Simulation summary

LaPtAl3 [I4mm], neutral missing Al atom (v_Al)
functional: r2SCAN with the RPA's correction
V_Al formation energy (RPA-corrected): 2.41 eV